First-principles data

| Formula | Symmetry | System | Functional | D(E) averaged from about 0.4 eV below to about 0.4 eV above EF [states/eV per atom] |
|---|---|---|---|---|
| Hf5W | Cmmm | - | r2SCAN+SOC | 1.024 |
| Hf3Ta4C7 | C2/m | neutral point defect V(Ta) (site 2 of 2), simulation box of 42 atoms | r²SCAN | 0.194 |